Q: What does PBEsol ΔSCF on r2SCAN+rVV10 geometries give for a surface O atom (bonded to 3 Hf; 3.9 Å below the adsorbate-free surface's top heavy atom) beside reacted WCl6 (split into Cl5W (on Hf and O) and Cl (on Hf)) on OH-terminated amorphous HfO2 (6.7 OH nm⁻²) (adsorbate coverage of 0.84 per nm²) (remark: its lab check passed, but had no case like this; one small patch, and a learned potential made the glass; other products may be lower)?
A: The EB(O 1s) (adsorbate-free surface E_vac = 0, calibrated to one experimental line) is 534.29 eV and the ΔEB(O 1s) relative to the substrate line is -0.22 eV.

Q: What does LAK ΔSCF on r2SCAN geometries give for an O atom (bonded to 2 Zr at 2.02 to 2.20 Å and 1 W at 2.09 Å; 2.4 Å from the defect's centre; 1.8 Å into the orthorhombic Hf0.5Zr0.5O2 from the electrode's outer plane that the polarization points towards) at F on O's site (2.4 Å into the orthorhombic Hf0.5Zr0.5O2 from the electrode's outer plane that the polarization points towards) in a stack of orthorhombic Hf0.5Zr0.5O2 film between (001)-oriented tungsten electrodes, with 6.0 extra oxygen atoms per square nanometer (remark: atoms' shifts narrowly missed their lab check; one small model of the interface; the stack has a lower, rebuilt form; the oxide's binding energies are probably too high)?
A: The O 1s BE (vs. EF, calibrated to one measured line) is 530.21 eV.

Q: What does r2SCAN ΔSCF on r2SCAN+rVV10 geometries give for a surface O atom (bonded to Si, and to W of the adsorbate; 0.1 Å above the adsorbate-free surface's top heavy atom) beside the adsorbed product of the step O-WF5* + AlMe3 → O-WMeF4* + AlMe2F (earlier: WF6 binds at O-H and loses F as HF) on α-cristobalite SiO2(101) with 4.9 Q³ silanols/nm² (adsorbate coverage of 0.61 per nm²) (remark: its lab check passed, but had no case like this; the product may have lower forms)?
A: The EB(O 1s) (adsorbate-free surface E_vac = 0, calibrated to one experimental line) is 538.44 eV, the ΔEB(O 1s) relative to the substrate line is 0.47 eV, the initial-state component of the O 1s binding energy shift with respect to the substrate line is 1.23 eV and the final-state (screening) contribution to the O 1s binding energy shift from the substrate line is -0.76 eV.

Q: What does r2SCAN ΔSCF on r2SCAN+rVV10 geometries give for a surface O atom (bonded to 3 Al; 2.4 Å below the adsorbate-free surface's top heavy atom) beside reacted aniline (turned into C6H8N (with H from the slab, with no bond to the surface)) on Al2O3(0001) (α phase, hydroxylated, terminal OH: 5.1 nm⁻², bridging OH: 5.1 nm⁻²) (adsorbate coverage of 0.73 per nm²) (remark: other products may be lower)?
A: The EB(O 1s) (adsorbate-free surface E_vac = 0, calibrated to one experimental line) is 535.94 eV, the ΔEB(O 1s) relative to the substrate line is -0.58 eV, the initial-state component of the O 1s binding energy shift with respect to the substrate line is -0.82 eV and the final-state (screening) contribution to the O 1s binding energy shift from the substrate line is 0.24 eV.

Task: estimate the r2SCAN ΔSCF on r2SCAN+rVV10 geometries result for a surface O atom (bonded to La, and to C of the adsorbate; 1.8 Å above the adsorbate-free surface's top heavy atom) beside intact adsorbed Mo(CO)6 on clean hexagonal La2O3(0001) (adsorbate coverage of 0.83 per nm²) (remark: its lab check passed, but had no case like this; a bond of the surface opens; a little less sure, as it converged slowly).
Answer: EB(O 1s) (adsorbate-free surface E_vac = 0, calibrated to one experimental line) 535.35 eV

Q: What does LAK ΔSCF on r2SCAN geometries give for an O atom (bonded to 1 Si at 1.64 Å and 1 Ta at 1.91 Å with an angle of 134°; 2.5 Å from the defect's centre; 2.0 Å into the amorphous SiO2 from the electrode's outer plane) at an O vacancy (3.9 Å into the amorphous SiO2 from the electrode's outer plane) in a stack of TaN(001)–amorphous SiO2–TaN(001) junction with O added at an areal density of 4.0 nm⁻² (remark: atoms' shifts narrowly missed their lab check; one small model of the interface; the oxide's binding energies are probably too high)?
A: The O 1s BE (vs. EF, calibrated to one measured line) is 531.21 eV.

Q: What does r2SCAN ΔSCF on r2SCAN+rVV10 geometries give for an O atom (bonded to 3 Co of the surface) of reacted SOCl2 (split into S (on Co), O (on Co) and 2 × Cl (on Co)) on clean (0001) surface of cobalt (adsorbate coverage of 1.19 per nm²) (remark: other products may be lower)?
A: The O 1s binding energy (referenced to the Fermi level, calibrated to one measured line) is 529.20 eV.

Q: What does HSE06 ΔSCF on r2SCAN+rVV10 geometries give for a surface O atom (bonded to H and Ge, and to In of the adsorbate; 0.3 Å above the adsorbate-free surface's top heavy atom) beside reacted InMe3 (split into C2H6In (on O) and CH3 (on Ge)) on (OH + H)/Ge(100)-(2×1) (one pair per dimer, all OH on one side of the row) (adsorbate coverage of 0.78 per nm²) (remark: its lab check passed, but had no case like this; other products may be lower)?
A: The EB(O 1s) (adsorbate-free surface E_vac = 0, calibrated to one experimental line) is 536.80 eV.